DFT (PBEsol) predicts that Rb2FeI4 in #4 has a max. atomic spin moment ms of 3.291 μ_B.